Calculated properties

In3Hf5 (space group #65)
functional: rVV10
density of states within about 0.2 eV of the Fermi energy: 0.704 states/eV per atom

Au2Hf (space group #139)
functional: SevenNet-l3i5 (machine-learned potential)
average volume per atom: 18.8 Å3/atom